Simulation summary

TPSS run on Ti3Ru (P4/mmm) (remark: doubtful: it includes the strain energy of another functional's geometry) finished: structural energy difference relative to the Immm form = 38.25 meV per atom
DFT-LDA run on Pb2SnS3 (Pmmn) finished: structural energy difference relative to the Immm form = 1.32 meV per atom, shear modulus (VRH average) = 35.65 GPa, VRH Young's modulus = 89.73 GPa, Poisson's ratio (Voigt–Reuss–Hill average) = 0.259, longitudinal wave speed cL in a polycrystal = 3.881 km/s, S-wave velocity of the polycrystalline material = 2.214 km/s